{"compound": "Ag9ZnIn2 intermetallic", "space_group": "P4/mmm", "system": "neutral In vacancy, supercell size: 24 atoms", "method": "r²SCAN", "density of states within about 0.4 eV of the Fermi energy [states/eV per atom]": 0.277}
{"compound": "TiBi2 intermetallic", "space_group": "I4/mcm", "system": "(101) surface, thickness t = 4.5 Å", "method": "MVS", "vacuum work function [eV]": 4.17}
{"compound": "barium zinc oxide (BaZnO2)", "space_group": "Pna2_1", "system": "(100) surface, thickness t = 6.3 Å", "method": "GGA-PBEsol", "surface energy σ [J/m²]": 0.49}
{"compound": "Zr2Ni3Ir intermetallic", "space_group": "R-3m", "method": "GGA-PBEsol", "density of states within about 0.4 eV of the Fermi energy [states/eV per atom]": 0.982}